Si on Al's site next to interstitial H in α-Al2O3 (R-3c) (charge +1, spin 1/2, about C1 symmetry, nucleus: Al with 6 O at 1.87 to 2.00 Å and 1 H at 1.91 Å, 1.91 Å from the atom with the most spin) was studied in r2SCAN on HSE06 geometries (remark: this charge is never the stable one), where its quadrupole coupling constant C_Q(²⁷Al) equals -1.23 MHz and its Voronoi spin population of the atom equals 0.004 electrons.